Calculated properties

Task: estimate the r2SCAN+rVV10 result for the reaction Si-N + H2S → Si-SH + H-N of one molecule with one Si-N bond in SiN:H (amorphous, H content 20 at.%, model Si44N62H26) (at one 1.79 Å bond picked for a low transition state, with the attacked Si bonded to 1 H and 3 N, and the leaving N to 1 H and 2 Si at angles of 119° and 126° to the bond, in the product) (remark: the glass is a bond-switching model).
Answer: QTAIM charge of the attacked Si center 2.91 e, leaving N Bader charge -1.65 e, net Bader charge on the reacting molecule's S -0.67 e and QTAIM charge of the transferred H atom 0.44 e

Q: What does ωB97M-V/C-PCM//B3LYP-D4 give for HCl-mediated V–O bond scission in the V2O5 model cluster VO(OH)2-OVO(OH)2 in water (3 additional explicit water molecules, 1 M preassociated etchant, incoming ligand binds to the metal first) (remark: this method missed its lab check; includes the metal's uptake of water; the metal may hold too few waters; forms with a further bridge, which can be much lower, were left out)?
A: The ΔG(separated reactants → reactant complex) at 25 °C is 27.9 kJ/mol, the G(TS1) − G(separated reactants) for V–Cl bond formation with H transfer at 25 °C is 53.5 kJ/mol, the relative Gibbs energy ΔG of the intermediate (bond uncleaved, incoming non-water group bound to the metal, 25 °C, separated reactants as zero) is 45.5 kJ/mol, the G_rel(TS2) at 25 °C (V–O bond rupture, isolated reactants = 0) is 49.7 kJ/mol and the relative free energy of the product complex (PC) at 25 °C, with the sum of the isolated reactants set to zero is 33.1 kJ/mol.

Q: What does GGA-PBEsol give for Ca3Ag8 [Im-3m] (r2SCAN structure)?
A: The average Fermi velocity is 5.50 ×10⁵ m/s.

Q: What does r2SCAN-D4/SMD//B3LYP-D4 with 12 explicit outer waters give for the aqueous equilibrium [MoOF2(OH)(H2O)2] + HF ⇌ [MoOF3(H2O)2] + H2O (remark: not checked against measurements, and ωB97M-V/SMD's mean absolute error on binding constants is 1.8 log units)?
A: The log K at 25 °C is 2.6.